{"compound": "a-Al2O3", "system": "reaction Al-O + HF → Al-F + H-O of one molecule with one Al-O bond, at one 1.85 Å bond picked for a low transition state, with the attacked Al bonded to 5 O, and the leaving O to 3 Al at angles of 92° and 145° to the bond", "method": "transition-state theory on r2SCAN+rVV10", "remark": "not checked against measurements; a learned potential made the glass; the attacked bond doesn't fully break; no tunnelling or back reaction", "log10 prefactor (s⁻¹, incl. ZPE term, 25 °C)": 12.7, "log10 prefactor (s⁻¹, incl. ZPE term, 400 °C)": 12.6, "log10 prefactor (s⁻¹, incl. ZPE term, 900 °C)": 12.6}
{"compound": "H on O's site in a stack of amorphous Al2O3 between W(110) electrodes with 6.2 more O per nm²", "system": "1.5 Å from the electrode's outer plane at interface 1, at a site bonded to 1 Al + 3 W, 8.8×10¹³ per cm²", "method": "LAK", "remark": "one site in one model; the defect moves or rebonds away from this site; another form of the defect shifts it differently; only its sign was checked against measurements", "change in the barrier to electrons at the gate electrode (positive when the effective work function goes up) [eV]": 0.21}
{"compound": "O-vacancy defect near the interface of an amorphous Al2O3 film on amorphous InGaZn4O7", "system": "2.6 Å into the amorphous InGaZn4O7 from interface 2, total charge 0, reaction: the O vacancy + H2 → 2 H on its cations", "method": "r2SCAN + harmonic transition-state theory", "remark": "one path at one site in one model; only H's modes are counted; no tunnelling; not checked against measurements", "k_H/k_D for the reverse reaction at 125 °C": 1.8, "k_H/k_D for the reverse reaction at 400 °C": 1.6}
{"compound": "gaseous Ru(dmbd)", "system": "name: (2,3-dimethylbutadiene)ruthenium", "method": "r2SCAN-D4//ωB97X-D3(BJ)", "remark": "not checked against measurements", "vertical ionization energy [eV]": 6.10, "adiabatic ionisation potential (AIP) [eV]": 6.00, "EA_vert [eV]": 0.43, "adiabatic EA [eV]": 0.46, "anion vertical electron detachment energy (VEDE) [eV]": 0.44}
{"compound": "reaction EtCpH* → (EtCp)* + H* on Ni/Si-terminated NiSi(010) (axes b < a < c)", "system": "EtCpH: 1-ethylcyclopentadiene", "method": "rev-vdW-DF2", "remark": "not checked against measurements", "reaction energy relative to isolated adsorbed species, without coadsorbate interactions [eV]": 0.06}
{"compound": "beta-Si3N4 (0001) surface, 6.0 NH2/nm² + 6.0 NH/nm²", "system": "reaction N-H* + SiCl4 → N-SiCl3* + HCl (first ligand exchange), 1.50 nm² cell", "method": "r2SCAN+rVV10", "remark": "not checked against measurements", "reactant adsorption energy (negative if bound) [eV]": -0.43, "reaction energy from separated reactants to separated products [eV]": -0.32, "reaction energy to the adsorbed product state, referenced to the separated reactants, before desorption [eV]": -0.27, "ΔE_des of the gaseous product [eV]": -0.05}
{"compound": "vacuum-separated ZrO2 (101) slab containing 8 cation planes and constructed from the non-centrosymmetric orthorhombic structure (space group Pca2_1)", "system": "polar axis c, with 1 × (F⁻ added on the positive face and O replaced by F on the negative face) per 37 Å² cell", "method": "one-shot HSE06 on r2SCAN+rVV10 orbitals and geometries", "remark": "this method missed its lab check; the k-mesh can miss a band edge", "ionization energy (IE) from the bulk VBM at the face with positive polarization charge [eV]": 7.63, "IP (bulk VBM, P⁻ surface) [eV]": 8.31}
{"compound": "TaReSi", "space_group": "P-62m", "system": "r2SCAN structure", "method": "LAK", "areal ballistic conductance for transport normal to the (0001) plane [×10¹⁵ S/m²]": 0.515, "areal ballistic conductance for transport normal to the (10-10) plane [×10¹⁵ S/m²]": 0.357, "areal ballistic conductance for transport normal to the (11-20) plane [×10¹⁵ S/m²]": 0.361, "areal ballistic conductance for transport normal to the (10-11) plane [×10¹⁵ S/m²]": 0.508}